Calculated properties

| formula | system | functional | remark | ΔE of dissociation at 0 K [eV] |
|---|---|---|---|---|
| anion dissociation (OsF3⁻ → OsF2⁻ + F, gas phase) | - | ωB97M-V//ωB97X-D3(BJ) | not checked against measurements | 4.01 |
| gas-phase dissociation LaCl2(OMe)⁻ → LaCl2 + OCH3⁻ | - | ωB97M-V//ωB97X-D3(BJ) | not checked against measurements | 4.49 |
| bond cleavage in isolated SiCl3(NSi2H6)⁻ giving SiCl3 + NSi2H6⁻ | - | ωB97M-V//ωB97X-D3(BJ) | not checked against measurements | 2.53 |
| gas-phase dissociation ZnEt(OSiH3)⁺ → Zn(OSiH3) + C2H5⁺ | - | ωB97M-V//ωB97X-D3(BJ) | not checked against measurements | 1.54 |
| gas-phase dissociation Ti(NMe2)(OH)⁺ → Ti(OH) + NMe2⁺ | - | ωB97M-V//ωB97X-D3(BJ) | not checked against measurements; unsure, as CCSD(T) disagrees; a ground state's spin is unsure; the ion is taken intact, though it has a lower isomer | 6.24 |
| gas-phase dissociation IrCp(C2Me2)⁻ → IrCp⁻ + MeC≡CMe | C2Me2: 2-butyne | ωB97M-V//ωB97X-D3(BJ) | not checked against measurements | 3.16 |
| gas-phase dissociation Ti(CF3)(OMe)3⁺ → Ti(OMe)3⁺ + CF3 | - | ωB97M-V//ωB97X-D3(BJ) | not checked against measurements | 0.46 |
| rearranged O2CH⁺ → HCO + O⁺ (gas phase) | parent molecule: the neutral radical of the formato ligand | ωB97M-V//ωB97X-D3(BJ) | not checked against measurements; unsure, as CCSD(T) disagrees | 10.61 |
| gas-phase dissociation AlCl3(NMe3)⁺ (in loosely held pieces) → AlCl3⁺ + NMe3 | - | ωB97M-V//ωB97X-D3(BJ) | not checked against measurements | 3.96 |
| gas-phase dissociation InH2(NEt2)⁻ → InH(NEt2) + H⁻ | - | ωB97M-V//ωB97X-D3(BJ) | not checked against measurements | 2.76 |
| the gas-phase dissociation B(SH)2⁻ → B(SH)⁻ + SH | - | ωB97M-V//ωB97X-D3(BJ) | not checked against measurements | 4.12 |
| gas-phase dissociation C6F14⁻ (much stretched) → CF3CFCF2CF2CF2CF3⁻ + F | parent molecule: perfluorohexane | ωB97M-V//ωB97X-D3(BJ) | not checked against measurements | 2.20 |
| gas-phase dissociation GeMe2(CF3)⁺ → GeMe(CF3) + CH3⁺ | - | ωB97M-V//ωB97X-D3(BJ) | not checked against measurements | 4.53 |
| the gas-phase dissociation InMe(AsH3)⁻ → In(AsH3)⁻ + CH3 | - | ωB97M-V//ωB97X-D3(BJ) | not checked against measurements; more diffuse functions might bind the anion more | 2.08 |
| the gas-phase dissociation Ni(CO)3(thf)⁻ (in loosely held pieces) → Ni(CO)2(thf)⁻ (as loosely held pieces) + CO | thf: tetrahydrofuran | ωB97M-V//ωB97X-D3(BJ) | not checked against measurements; the double hybrid and the other functionals disagree | 1.70 |
| gas-phase dissociation WPhF5⁺ (rearranged) → WPhF4 + F⁺ | - | ωB97M-V//ωB97X-D3(BJ) | not checked against measurements | 12.37 |